{"compound": "Hf3Ga3Al2", "space_group": "Pmmm", "method": "HSE06", "lowest optical-branch frequency at the BZ center (negative for an imaginary mode) [1/cm]": 91.21}
{"compound": "PdNi6Si4", "space_group": "P3m1", "method": "MACE-MPA-0 (machine-learned potential)", "atomic volume [Å³/atom]": 12.4}
{"compound": "TaSi3C2Ge2", "space_group": "P-4m2", "method": "PBEsol", "near-Fermi-level density of states (DOS, window half-width ≈ 0.2 eV) [states/eV per atom]": 0.315}
{"compound": "Fe2Pb", "space_group": "P-3m1", "method": "PET-OMat-S (machine-learned potential)", "remark": "without LO-TO splitting", "highest optical phonon frequency at Γ [1/cm]": 205}
{"compound": "ZnV2O4", "space_group": "R3m", "system": "spins alternating (11-20) planes", "lab value": "ZnV2O4 (Fd-3m): ordered moment = 0.8 μB (for V)", "method": "PBEsol", "remark": "doubtful: a label or description may not fit the structure that was computed", "near-Fermi-level density of states (DOS, window half-width ≈ 0.4 eV) [states/eV per atom]": 0.417, "spin polarisation in the vicinity of the Fermi level [%]": 26.79, "largest local magnetic moment (spin contribution) [μ_B]": 1.136, "energy relative to the ferromagnetically initialized configuration [meV per V atom]": -103.9}
{"compound": "TaW4Mo5", "space_group": "P4/mmm", "method": "MACE-MPA-0 (machine-learned potential)", "lowest optical-branch frequency at the BZ center (negative for an imaginary mode) [1/cm]": 55.61}
{"compound": "BaHfPb2O6", "space_group": "P4mm", "method": "HSE06", "unit-cell edge length a [Å]": 4.185, "c lattice constant [Å]": 8.475, "mass per unit volume [g cm⁻³]": 9.245, "average nearest-neighbour interatomic distance [Å]": 2.203}
{"compound": "Ti5Mo4Al", "space_group": "P4/mmm", "method": "MACE-MPA-0 (machine-learned potential)", "E_f [eV per atom]": -0.16}